DFT results

- SnBi (Imm2, orthorhombic), neutral missing Bi atom, in-plane strain: +2.4% biaxial, plane: (100), cell size: 32 atoms, μ_Sn at the Sn-rich limit: DFT-r2SCAN (remark: doubtful: it includes the strain energy of another functional's geometry) formation energy 0.77 eV
- VMnN (I4₁md, tetragonal), (110) surface plane, 7.0 Å thick: DFT-PBE vacuum work function 3.90 eV
- PtNiAl₃ (P3m1, trigonal), Mn substitutional on Ni, 1-in-6 replacement: DFT-PBEsol electronic density of states near the Fermi level (within about 0.4 eV) 0.335 states/eV per atom, spin polarisation in the vicinity of the Fermi level -19.48 %, net spin magnetic moment per cell 1.889 Bohr magnetons, maximum atom-resolved spin moment 1.854 Bohr magnetons
- CdMnTe₂ (Pmn2₁, orthorhombic), (100) surface plane, 9.2 Å thick: DFT-PBE (remark: not the ground state) maximum atom-resolved spin moment 4.219 Bohr magnetons
- Al₃PAsSb (Cm, monoclinic): MACE-MPA-0+D3(BJ) (machine-learned potential) formation energy per atom -0.34 eV per atom
- TaW2Mo (C2/c), (001) surface, 4.5 Å film: WC vacuum work function 4.42 eV
- In2Ga3As5 (Cm), Si substituting for In (site 1 of 2), 1 in 6: DFT-PBEsol calculated HOMO-LUMO gap 0.000 eV
- calcium disilicide, (112̄0) surface slab, thickness ≈ 8 Å, Ba substituted for the outermost Ca: DFT-r2SCAN electronic density of states near the Fermi level (within about 0.2 eV) 0.311 states/eV per atom
- Zr₂Co₂₁B₆ (Fm3̄m, cubic): DFT-PBE electronic density of states near the Fermi level (within about 0.4 eV) 1.077 states/eV per atom, spin polarisation in the vicinity of the Fermi level -46.25 %, maximum atom-resolved spin moment 1.619 Bohr magnetons
- Hf₄AgIn (C2/m, monoclinic): PET-OMAD-S (machine-learned potential) Hill shear modulus 29.36 GPa, polycrystalline Young's modulus (Hill) 80.58 GPa, polycrystalline Poisson's ratio ν (Hill average) 0.372, polycrystalline longitudinal sound velocity 3.404 km s⁻¹, shear sound speed (polycrystalline) 1.535 km s⁻¹, elastic-constant Debye temperature T_D 187.4 K
- MgAg (P3m1, trigonal), neutral missing Mg atom (site 6 of 6), cell size N_atoms = 48: DFT-PBEsol average displacement of first-nearest-neighbor atoms away from the defect site -0.018 Å, maximum host-atom displacement Δr_max 0.068 Å
- GaBi, (110) film, about 9 Å thick: DFT-r2SCAN EA 3.92 eV
- MgSc₃ (Imm2, orthorhombic): DFT (LDA) (remark: doubtful: it includes the strain energy of another functional's geometry) enthalpy of mixing ΔH_mix with respect to pure P63/mmc scandium and P63/mmc magnesium 17.83 meV atom⁻¹
- VS2 (P-3m1), sheet, 2 layers: PBE+D3(BJ) average nearest-neighbour interatomic distance 2.332 Å, thickness d from the bottommost to the topmost atom 8.596 Å, average spacing between neighboring layers 5.637 Å
- CsRb₃H₄ (Pm3̄m, cubic), neutral missing Rb atom, relative to the pure elements, supercell of 32 atoms: PBE+D3(BJ) (remark: doubtful: it includes the strain energy of another functional's geometry) formation energy 3.04 eV
- rutile titanium dioxide (P4₂/mnm, tetragonal), (110) surface plane, 9.7 Å thick: DFT (LDA) average nearest-neighbour interatomic distance 1.869 Å, slab thickness d between the centres of the outermost atoms 8.853 Å, shortest interatomic distance d_min 1.814 Å
- In₂GaAlAs₄ (Pmm2, orthorhombic), neutral antisite In on the Al sublattice, relative to the pure elements, supercell of 32 atoms: PET-OMat-S (machine-learned potential) formation energy 0.48 eV
- GeSb2Se2Te2 (R3m), sheet, 1 layer: DFT-HSE06 (remark: doubtful) E_vac − E_VBM 4.94 eV
- Sr4Sn2BiSbP4 (Fmm2), Ba substituting for Sr (next to 5 P and 1 Sn), 1 in 8: DFT-PBE a 8.912 Å, unit cell dimension b 8.920 Å, lattice constant c 18.11 Å, mean dopant-site bond length (CN = 6) 3.254 Å, atomic volume change ΔΩ/Ω_0 1.453 %
- MgMn2O4 (I41/a), N substituting for O, 12.5% N: mBJ (remark: not the ground state; doubtful: the cell's symmetry or starting geometry may have kept it from a lower structure) maximum atom-resolved spin moment 3.637 Bohr magnetons
- Sc₂Cd₂InGaC₄ (I4̄2m, tetragonal): DFT (LDA) (remark: doubtful: it includes the strain energy of another functional's geometry) enthalpy of mixing ΔH_mix from the P4̄m2 end members ScCdInC₂ and ScCdGaC₂ -1.970 meV atom⁻¹
- hexagonal FeTe (P63/mmc): DFT-PBEsol electronic density of states near the Fermi level (within about 0.4 eV) 0.916 states/eV per atom, spin polarisation in the vicinity of the Fermi level -20.71 %, maximum atom-resolved spin moment 1.540 Bohr magnetons [expt.: FeTe (P4/nmm): ordered moment = 2 μB (for Fe)]
- Hf4Se3S5 (Cm), sheet, 1 layer: r2SCAN+rVV10 E_vac − E_VBM 6.21 eV
- LiInO2 (R-3m), N substituting for O, 1 in 14: DFT-PBEsol a 3.195 Å, lattice constant c 14.85 Å, mean dopant-site bond length (CN = 6) 2.278 Å, atomic volume change ΔΩ/Ω_0 0.585 %